When the gas-phase reaction Co(CO)3(NO) → Co(CO)3 + NO is calculated with a collision-limit estimate on PBE0-D3(BJ) (remark: not checked against measurements; the functionals disagree widely), the maximum possible log10 k∞ at 200 °C, k∞ in s⁻¹ is -1.0, the maximum possible log10 k∞ at 300 °C, k∞ in s⁻¹ is 2.5 and the maximum possible log10 k∞ at 400 °C, k∞ in s⁻¹ is 4.9.

When the gas-phase reaction Ta(OMe)5 → Ta(OMe)4 + OMe is calculated with a collision-limit estimate on ωB97M(2)//PBE0-D3(BJ) (remark: not checked against measurements), the maximum possible log10 k∞ at 200 °C, k∞ in s⁻¹ is -28.2, the maximum possible log10 k∞ at 300 °C, k∞ in s⁻¹ is -19.9 and the maximum possible log10 k∞ at 400 °C, k∞ in s⁻¹ is -14.1.

We ran a collision-limit estimate on ωB97M(2)//PBE0-D3(BJ) on the gas-phase reaction Co(EtCp)2 → Co(EtCp) + EtCp (remark: not checked against measurements; far from the other functionals; a ground state's spin is unsure) and found that its maximum possible log10 k∞ at 200 °C, k∞ in s⁻¹ is -30.2, its maximum possible log10 k∞ at 300 °C, k∞ in s⁻¹ is -21.2 and its maximum possible log10 k∞ at 400 °C, k∞ in s⁻¹ is -14.9.

When the gas-phase reaction Rh(dmap)3 → Rh(dmap)2 + dmap (dmap: 1-dimethylamino-2-propoxo) is calculated with a collision-limit estimate on PBE0-D3(BJ) (remark: not checked against measurements), the maximum possible log10 k∞ at 200 °C, k∞ in s⁻¹ is 4.2, the maximum possible log10 k∞ at 300 °C, k∞ in s⁻¹ is 7.5 and the maximum possible log10 k∞ at 400 °C, k∞ in s⁻¹ is 9.7.